DFT results

formula & space group & system & functional & remark & result & experimental value \\
\hline
NbMnSi & P-62m & (11-21) surface & RPBE & on the MnSi side of (11−21), next to Mn and Nb & RPBE dissociative adsorption energy of N$_2$ (adjacent fragments) -3.19 eV & - \\
Sc-Zr-Al compound ScZr$_7$Al$_6$ & P$\bar{6}$m2 & (11$\bar{2}$0) face & r2SCAN & - & surface energy σ 1.87 J m-2 & - \\
Zr$_3$AlSi$_5$ (zirconium aluminum silicide) & Cmcm & (010) face & r2SCAN & - & surface energy σ 1.67 J m-2 & - \\
La$_4$O$_4$TeSe & P4/mmm & - & r2SCAN & - & E$_{form}$ -3.34 eV atom⁻¹ & - \\
Fe2VAl & R3m & neutral Fe vacancy & r2SCAN & - & total magnetic moment difference (cell with one vacancy minus perfect cell) 0.00 μB & - \\
Bi$_2$PbZn$_6$Cu$_4$Ni$_{12}$ & P4/mmm & - & r2SCAN & - & V/N 13.7 Å³/atom & - \\
Mg$_2$ThO$_4$ (magnesium thorium oxide) & P4/nmm & - & r²SCAN+U & - & E$_{form}$ -3.44 eV atom⁻¹ & - \\
K$_6$MgO$_4$ (potassium magnesium oxide) & P6$_3$mc & start: r²SCAN & GW (G0W0 from r²SCAN) & - & computed band gap 4.00 eV & - \\
Mg4Ta6Mo6Ag2C9 & C2/m & - & r²SCAN-L & - & magnetization M 0.00 μB per atom & - \\
Y$_2$BiSb (yttrium bismuth antimonide) & R$\bar{3}$m & - & r2SCAN & - & V/N 30.7 Å³/atom & - \\
(0001) Ga$_2$GeTe$_2$ surface & P$\bar{3}$m1 & - & r²SCAN+rVV10 & - & surface energy σ 0.13 J m-2 & - \\
(001) Al$_{14}$InRu$_8$Co$_8$Sc surface & P$\bar{4}$m2 & - & RPBE & - & adsorption energy of atomic hydrogen at the GGA-RPBE level -0.64 eV & - \\
Hf9N8Te8 & Pm & - & r2SCAN & - & E$_{form}$ -1.37 eV atom⁻¹ & - \\
Sr5Pt6Ga6 & Im-3m & (110) surface & r2SCAN & - & surface energy σ 1.02 J m-2 & - \\
GaBiTeO$_6$ & P$\bar{3}$1c & - & r2SCAN & - & bulk elastic modulus 151 GPa & - \\
(010) ordered Mg$_{0.5}$Zn$_{0.5}$F$_2$ surface & Cmmm & - & r2SCAN & - & adsorption energy of CO calculated with this run's functional -0.51 eV & - \\
(023) Zr$_3$O$_3$N$_2$ surface & Cmc2$_1$ & - & r2SCAN & - & surface energy σ 1.29 J m-2 & - \\
Hf$_7$V$_9$Si$_8$ (hafnium vanadium silicide) & P4mm & - & r2SCAN & - & magnetization M 0.00 μB per atom & - \\
Ac$_2$La$_6$O$_{10}$NF & Pm & - & r2SCAN & - & rigidity modulus 37 GPa; Young's modulus E 99 GPa & - \\
WZ aluminum arsenide & - & - & HSE06 & - & computed E$_g$^dir 2.50 eV; computed band gap with SOC 2.29 eV; ρ 3.69 g/cc; E$_{hull}$ (compound itself excluded from the hull) 6 meV per atom & AlAs (F-43m): smallest direct gap 3.13 eV, band gap 2.16 eV (approximate), density 3.73 g/cm³ (300 K) \\
Zr$_4$SiCN$_4$ & R3m & - & r2SCAN & - & magnetization M 0.00 μB per atom & - \\
Ca4Bi2O & I4/mmm & - & r²SCAN+rVV10 & - & V/N 26.1 Å³/atom & - \\
Y-Pd-Al-Sn compound Y$_2$Pd$_4$AlSn & P4/mmm & - & PBEsol & - & E$_{form}$ -0.88 eV atom⁻¹ & - \\
RbSbOF$_4$ & P2$_1$/m & - & HSE06 & - & computed E$_g$^dir 5.71 eV; computed band gap with SOC 5.69 eV & - \\